Calculated properties

crystal; space group; theory; K_0 [GPa]
Au4Ti11N8; R-3m, rhombohedral; DFT (PBEsol); 222